Calculated properties

## Tl3SeF(100) surface (space group P21/m, no. 11), 15.2 Å film
hybrid DFT (HSE06) results
ionization potential: 3.98 eV

## Mg3Rh2Cu(110) surface (space group P4/mmm, no. 123), 8.9 Å film
optB88-vdW results
density of states within about 0.2 eV of the Fermi level: 0.500 states/eV per atom

## HfZr2CN2(110) surface (space group I4/mmm, no. 139), 4.6 Å film
DFT (r2SCAN) results
work function: 2.48 eV

## Y2Ru4BCP2 (space group C2/m, no. 12)
r2SCAN+SOC results
density of states within about 0.4 eV of the Fermi level: 0.421 states/eV per atom
energy of mixing from YRu2CP and YRu2BP in the Cmcm structure: -1.479 meV/atom

## Ti2Co3Ge(10-10) surface (space group P63/mmc, no. 194), 12.5 Å film
DFT (LDA) results
calculated band gap: 0.00 eV

## Ti5Te4 (space group I4/m, no. 87)
DFT (PBEsol) results
energy of formation: -0.75 eV per atom

## Ti4Mn4Co4Sn3Ge (space group P-43m, no. 215)
DFT (PBEsol) results
volume: 13.0 Å³ per atom

## CsScGeBr6 (space group P312), (11-20) surface, 10.5 Å film
DFT (r2SCAN) results
electron affinity: 3.43 eV

## Fe2CoPd9 (space group P4/mmm), Pt substituting for Pd (site 1 of 4), 1 in 36
MACE-MPA-0 (machine-learned potential) results
substitution energy: -0.17 eV

## Ni2AlO4 (space group I41/amd, no. 141), Sn_Al center, 1 in 4
DFT (LDA) results
density of states within about 0.4 eV of the Fermi level: 0.595 states/eV per atom
spin polarisation near the Fermi level: 51.56 %
net spin moment of the cell: 12.93 μB
largest spin moment on one atom: 1.234 μB

## BaZnGe(11-20) surface (space group P63/mmc, no. 194), 4.4 Å film
DFT (r2SCAN) results
electron affinity: 2.20 eV

## LaAu6 (space group C2/c, no. 15)
SevenNet-0 (machine-learned potential) results
lowest optical phonon at the zone centre (negative if imaginary): 17.20 cm⁻¹